Simulation summary

AgAuAl2O4 (P-6m2, #187), 1:1 superlattice / PBEsol / calculated VBM–CBM gap: 0.5 eV